Computed values

When Na₂ZnSi₂O₆ (#15) is calculated with r²SCAN, the me*[010] is 0.47 mₑ, the effective electron mass at 21° to the [101] direction is 0.48 mₑ and the effective electron mass at 5° to the [101̄] direction is 0.51 mₑ.
When Ag₂GaSe₃ (#9) is calculated with r2SCAN+rVV10 (remark: metallic, and in good metals electrons carry most of the heat), the K/μ is 6.49, the longitudinal wave speed cL is 3.51 km/s, the shear sound velocity is 1.25 km/s, the mean sound speed is 1.42 km/s, the θ_Debye is 145 K and the minimum lattice thermal conductivity is 0.39 W/(m K).
We ran r²SCAN on Sc₂VIr₅B₂ (#127) and found that its shear modulus is 121 GPa, its elastic modulus (E) is 313 GPa, its Poisson coefficient is 0.29, its density is 13.9 g cm⁻³, its bulk modulus is 252 GPa and its universal elastic anisotropy index is 0.08.
We ran r²SCAN on Hf2CoGe2 (C2/m) and found that its 4p-projected electron count per Ge site in the occupied bands is 3.0 and its barycentre of the filled part of the Ge 4p band referenced to the Fermi energy is -3.70 eV.
We ran r²SCAN on Ni₂Si (#62) and found that its shear modulus is 71.7 GPa, its elastic modulus (E) is 194 GPa, its Poisson coefficient is 0.35, its density is 7.56 g cm⁻³, its bulk modulus is 210 GPa and its universal elastic anisotropy index is 0.26. In the lab, it shows a Young's modulus of 160.88 GPa, a density of 7.4 g/cm³ (300 K) and a bulk modulus of 147 GPa (orthorhombic Pbnm, x-ray diffraction).
We ran r²SCAN on HfMnZn₁₁ (#12) and found that its modulus of the manganese nuclear quadrupole coupling e²Qq/h is 20.1 MHz and its maximum manganese nuclear quadrupole resonance (NQR) frequency is 5.49 MHz.
We ran r2SCAN+rVV10 on Ba₂LaInSe₅ (#36) and found that its Bader volume averaged over Ba sites is 27.3 Å3, its Bader volume averaged over La sites is 22.0 Å3, its Bader volume averaged over In sites is 20.2 Å3 and its Bader volume averaged over Se sites is 36.2 Å3.
When Pu₄PI₅ (#12) is calculated with r2SCAN+rVV10, the Pu spin moment magnitude (with SOC) is 5.00 μB and the net spin moment with SOC is 23.32 μB per formula unit.
We ran r²SCAN on MgInCrS₄ (#74) and found that its volume is 21 Å3/atom.
When CrNb2Te2Se4 (P1) is calculated with r2SCAN+rVV10, the N(EF) with SOC is 0.55 per eV per atom.
We ran r²SCAN on MgIrAs (#189) and found that its imaginary part of the dielectric constant due to interband transitions at 3 eV is 9.9 and its imaginary part of the dielectric constant due to interband transitions at 5 eV is 9.3.
When ZrTi₂ZnC (#123) is calculated with r²SCAN, the Zr 4d projected DOS at the Fermi level (states/eV per Zr atom) is 0.51, the Ti 3d projected DOS at the Fermi level (states/eV per Ti atom) is 0.76, the Zn 3d projected DOS at the Fermi level (states/eV per Zn atom) is 0.017 and the C 2p projected DOS at the Fermi level (states/eV per C atom) is 0.033.
We ran r²SCAN on SrMg₂Ag₂ (#139) and found that its bandwidth of hyperbolic dispersion is 0.00 eV and its average interband ε₂ between 800 and 2500 nm is 39.
When Tl5AtF8 (I-4) is calculated with r2SCAN + spin-orbit coupling, the valence-band spin splitting Δv is 3 meV, the k-linear spin-splitting coefficient of the valence band is 0.06 eV Å and the conduction-band spin splitting is 160 meV.
When MgMoRh2 (P4/mmm) is calculated with r²SCAN, the Mo 4d projected DOS at the Fermi level (states/eV per Mo atom) is 1.01 and the Rh 4d projected DOS at the Fermi level (states/eV per Rh atom) is 0.51.
When cubic double perovskite Sr₂CdWO₆ is calculated with r²SCAN, the 4d-projected electron count per Cd site in the occupied bands is 9.9, the Cd 4d-band center vs. VBM (occupied states) is -6.08 eV, the 5d-projected electron count per W site in the occupied bands is 3.0, the W 5d-band center vs. VBM (occupied states) is -4.42 eV, the 2p-projected electron count per O site in the occupied bands is 5.1 and the O 2p-band center vs. VBM (occupied states) is -2.27 eV.
When YHfSb (#129) is calculated with r2SCAN+rVV10, the smallest hafnium–hafnium separation d_min is 3.02 Å, the Hf–Sb nearest-neighbor distance is 3.02 Å and the Y–Sb nearest-neighbor distance is 3.10 Å.
When RbCoOs₂O₈ (#12) is calculated with r2SCAN+U, the 2p-projected electron count per O site in the occupied bands is 4.8 and the barycentre of the filled part of the O 2p band referenced to the Fermi energy is -5.22 eV.
We ran r²SCAN on BaNb₂Xe₅F₂₂ (#69) and found that its theoretical smallest direct gap is 3.62 eV and its theoretical band-gap energy (incl. SOC) is 3.33 eV.
We ran r²SCAN on Sc₂PtGa (#11) and found that its stiffness coefficient c44 is 68.9 GPa, its stiffness coefficient c55 is 35.7 GPa, its stiffness coefficient c66 is 71.2 GPa, its stiffness coefficient c15 is 11.0 GPa, its stiffness coefficient c25 is 6.9 GPa and its stiffness coefficient c35 is -11.0 GPa.
We ran r2SCAN+U on CaMn₂F₁₀ (#5) and found that its theoretical smallest direct gap is 2.41 eV.
When Ag₂CuS₂ (#71) is calculated with r²SCAN, the ε′(633 nm) is 6.1 and the ε″(633 nm) is 4.1.
When Rh2VSn (I4/mmm) is calculated with r²SCAN, the Bader volume averaged over Rh sites is 17.5 Å3, the Bader volume averaged over V sites is 10.2 Å3 and the Bader volume averaged over Sn sites is 15.6 Å3.
We ran r2SCAN+rVV10 on CsDyMnS3 (Cmcm) and found that its density-of-states mass of conduction electrons is 3.3 mₑ, its electron effective density of states (Nc) at room temperature is 1.5e+20 cm⁻³, its energy offset of the next same-spin conduction band is 0.05 eV, its valence-band hole effective mass is 4.9 mₑ, its effective hole mass for density of states calculations is 7.8 mₑ and its NV (300 K) is 5.5e+20 cm⁻³.
When Ba₆RhPtAu (#163) is calculated with r²SCAN, the Ba–Rh nearest-neighbor distance is 3.07 Å, the Ba–Pt nearest-neighbor distance is 3.14 Å and the Ba–Au nearest-neighbor distance is 3.37 Å.
When SrPt₂AlSn (#11) is calculated with r²SCAN, the reflectance at 450 nm is 46 %, the reflectance at 550 nm is 59 %, the reflectance at 633 nm is 62 % and the reflectance at 650 nm is 63 %.
We ran r²SCAN on HfTaMn (I4mm) and found that its principal EFG component Vzz at the Hf site is -3.27 ×10²¹ V/m², its EFG asymmetry parameter η at the Hf site is 0.00, its modulus of the hafnium nuclear quadrupole coupling e²Qq/h is 266 MHz, its maximum hafnium nuclear quadrupole resonance (NQR) frequency is 57.1 MHz, its principal EFG component Vzz at the Ta site is 13.4 ×10²¹ V/m² and its EFG asymmetry parameter η at the Ta site is 0.00.
We ran r²SCAN on La₃Mo₄O₁₆F (#2) and found that its K/μ is 2.40, its longitudinal wave speed cL is 4.56 km/s, its shear sound velocity is 2.36 km/s, its mean sound speed is 2.64 km/s, its θ_Debye is 316 K and its minimum lattice thermal conductivity is 0.83 W/(m K).
When CaHF (#216) is calculated with r²SCAN, the Ca–F nearest-neighbor distance is 2.35 Å and the Ca–H nearest-neighbor distance is 2.35 Å.
We ran r2SCAN+rVV10 on BiCuTe₂ (#10) and found that its hull distance is 77 meV atom⁻¹, its atomization energy per atom is 3.04 eV/atom, its density is 7.45 g cm⁻³ and its formation energy with SOC is -0.067 eV/atom. Measurements on BiCuTe2 (phase not stated) find a formation enthalpy of -61.3 kJ/mol (298 K, EMF).
We ran r²SCAN on Ba₂InGa₄Al₃ (#115) and found that its 4s-projected electron count per Ga site in the occupied bands is 1.2, its barycentre of the filled part of the Ga 4s band referenced to the Fermi energy is -6.45 eV, its 4p-projected electron count per Ga site in the occupied bands is 2.4, its barycentre of the filled part of the Ga 4p band referenced to the Fermi energy is -2.88 eV, its 3p-projected electron count per Al site in the occupied bands is 2.2 and its barycentre of the filled part of the Al 3p band referenced to the Fermi energy is -3.29 eV.
We ran HSE on Cs₂Cd₃Te₄ (#72) and found that its theoretical smallest direct gap is 2.49 eV, its theoretical band-gap energy (incl. SOC) is 2.24 eV and its theoretical smallest same-k valence-to-conduction gap with SOC is 2.24 eV. In experiments on Cs2Cd3Te4 (Ibam), the band gap is 2.45 eV (single crystal, direct, undoped).